## monoclinic Pd1 Pt3 Si4 (P21/m, no. 11)
PBEsol results
energy of formation: -0.7 eV per atom

## trigonal Au1 Bi1 In1 Ni2 (P3m1, no. 156)
PBE results
density of states within about 0.4 eV of the Fermi level: 0.450 states/eV per atom